r2SCAN predicts that NaBBr4 (Cmcm) has a cell volume per atom of 30 A^3/atom.
HSE06 predicts that In2SnGeTe4 (P2/m) has a calculated band gap of 0.0 eV.